Within Stillinger-Weber (force field), Cd2Hg2SeTe3 [P3m1] is found to have an elastic stiffness c44 of 16.22 GPa, an isotropic Poisson ratio (VRH) of 0.321, a polycrystalline P-wave velocity of 3.135 km s⁻¹, a transverse elastic wave velocity in the polycrystal of 1.609 km s⁻¹ and an elastic-constant Debye temperature T_D of 168.3 K.

ordered FeSn0.5Si0.5 [P-6m2] was studied in PET-OMat-S (machine-learned potential), where its elastic stiffness c44 equals 57.47 GPa and its highest Γ-point phonon frequency of the simulation cell equals 420.4 cm-1.

Co9MoTa2 [R3m] was studied in SevenNet-l3i5 (machine-learned potential), where its elastic stiffness c44 equals 58.35 GPa.

Within DFT-PBE, ordered SnS1.5Se0.5 [R-3m] is found to have an elastic stiffness c44 of 21.38 GPa, an isotropic Poisson ratio (VRH) of 0.230, a polycrystalline P-wave velocity of 3.867 km s⁻¹, a transverse elastic wave velocity in the polycrystal of 2.289 km s⁻¹ and an elastic-constant Debye temperature T_D of 255.6 K.

LiBiHf2O6 [R3] was studied in SevenNet-l3i5 (machine-learned potential), where its elastic stiffness c44 equals 49.37 GPa, its highest Γ-point phonon frequency of the simulation cell equals 737.9 cm-1, its isotropic Poisson ratio (VRH) equals 0.283, its polycrystalline P-wave velocity equals 4.543 km s⁻¹, its transverse elastic wave velocity in the polycrystal equals 2.497 km s⁻¹ and its elastic-constant Debye temperature T_D equals 350.4 K.

Al3PAs2 [I-4m2] was studied in PET-OMAD-S (machine-learned potential), where its elastic stiffness c44 equals 49.09 GPa, its isotropic Poisson ratio (VRH) equals 0.279, its Vickers hardness predicted by an empirical model equals 5.655 GPa, its polycrystalline P-wave velocity equals 6.093 km s⁻¹, its transverse elastic wave velocity in the polycrystal equals 3.375 km s⁻¹ and its elastic-constant Debye temperature T_D equals 399.3 K.

ordered Hg0.5Zn0.5S [P3m1] was studied in Stillinger-Weber (force field), where its elastic stiffness c44 equals 22.89 GPa.

Within MACE-MPA-0 (machine-learned potential), InSc5N6 [P-3m1] is found to have an elastic stiffness c44 of 115.8 GPa and an isotropic Poisson ratio (VRH) of 0.210.

Ni2FeMn [I-4m2] was studied in SevenNet-l3i5 (machine-learned potential), where its elastic stiffness c44 equals 111.0 GPa and its isotropic Poisson ratio (VRH) equals 0.347.

Sb2STe2 [R3m] was studied in MACE-MPA-0+D3(BJ) (machine-learned potential), where its elastic stiffness c44 equals 28.47 GPa.

Bi6HfSr [P4/mmm] was studied in PET-OMat-S (machine-learned potential), where its elastic stiffness c44 equals 12.46 GPa.

Sn3Mg4SiN8 [R3m] was studied in DFT-PBE (remark: doubtful), where its elastic stiffness c44 equals 47.56 GPa, its isotropic Poisson ratio (VRH) equals 0.292, its polycrystalline P-wave velocity equals 6.588 km s⁻¹, its transverse elastic wave velocity in the polycrystal equals 3.571 km s⁻¹ and its elastic-constant Debye temperature T_D equals 497.3 K.

Ni2Co [P-3m1] was studied in PET-OMat-S (machine-learned potential), where its elastic stiffness c44 equals 83.12 GPa, its isotropic Poisson ratio (VRH) equals 0.284, its polycrystalline P-wave velocity equals 5.992 km s⁻¹, its transverse elastic wave velocity in the polycrystal equals 3.291 km s⁻¹ and its elastic-constant Debye temperature T_D equals 494.4 K.

Within MACE-MPA-0+D3(BJ) (machine-learned potential), BiSbSTe2 [R3m] is found to have an elastic stiffness c44 of 26.80 GPa and an isotropic Poisson ratio (VRH) of 0.316.

Pd2SrPAs [P4mm] was studied in PET-OMat-S (machine-learned potential), where its elastic stiffness c44 equals 24.02 GPa.

VNbTa4C2N4 [P3m1] was studied in MACE-MPA-0 (machine-learned potential), where its elastic stiffness c44 equals 59.06 GPa and its highest Γ-point phonon frequency of the simulation cell equals 491.9 cm-1.

Within MACE-MPA-0 (machine-learned potential), In2Sc2YN5 [I4mm] is found to have an elastic stiffness c44 of 109.3 GPa and an isotropic Poisson ratio (VRH) of 0.233.

InScO3 [R3c] was studied in SevenNet-l3i5+D3(BJ) (machine-learned potential), where its elastic stiffness c44 equals 68.82 GPa, its isotropic Poisson ratio (VRH) equals 0.326, its polycrystalline P-wave velocity equals 6.753 km s⁻¹, its transverse elastic wave velocity in the polycrystal equals 3.432 km s⁻¹ and its elastic-constant Debye temperature T_D equals 495.2 K.

Within PET-MAD-S 1.6 (machine-learned potential), Ga3Na2 [I4/mmm] is found to have an elastic stiffness c44 of 8.16 GPa, a highest Γ-point phonon frequency of the simulation cell of 310.6 cm-1, an isotropic Poisson ratio (VRH) of 0.336, a polycrystalline P-wave velocity of 3.627 km s⁻¹, a transverse elastic wave velocity in the polycrystal of 1.803 km s⁻¹ and an elastic-constant Debye temperature T_D of 211.7 K.

Pt3Th [P63/mmc] was studied in MACE-MPA-0 (machine-learned potential), where its elastic stiffness c44 equals 44.80 GPa, its isotropic Poisson ratio (VRH) equals 0.359, its polycrystalline P-wave velocity equals 3.769 km s⁻¹, its transverse elastic wave velocity in the polycrystal equals 1.768 km s⁻¹ and its elastic-constant Debye temperature T_D equals 221.3 K.

Within PET-OMat-S (machine-learned potential), Al3Sc4N7 [R-3m] is found to have an elastic stiffness c44 of 136.5 GPa and an isotropic Poisson ratio (VRH) of 0.226.

Within PET-OMAD-S (machine-learned potential), SnPbCs2Cl6 [P4/mmm] is found to have an elastic stiffness c44 of 4.89 GPa and a highest Γ-point phonon frequency of the simulation cell of 251.7 cm-1.

Within MACE-MPA-0 (machine-learned potential), SnHfCdZnO6 [R3] is found to have an elastic stiffness c44 of 72.46 GPa, a highest Γ-point phonon frequency of the simulation cell of 707.7 cm-1 and a mixing energy relative to Zn2HfSnO6 and Cd2HfSnO6 in the R3 structure of 14.08 meV per atom.

ilmenite-type sodium metaniobate [R-3] was studied in PBEsol+D3(BJ)-ATM, where its elastic stiffness c44 equals 31.83 GPa, its isotropic Poisson ratio (VRH) equals 0.294, its polycrystalline P-wave velocity equals 5.804 km s⁻¹, its transverse elastic wave velocity in the polycrystal equals 3.137 km s⁻¹ and its elastic-constant Debye temperature T_D equals 449.8 K.